Computed values

Calculations on the RbAgI2(100) surface (I-4m2) (9.0 Å film) with r2SCAN yield a surface energy of 0.16 J/m2.